Computed values

Pt2NiCu9 (space group P-3m1)
functional: GGA-PBEsol
remark: without LO-TO splitting
top zone-centre optical mode: 259 cm-1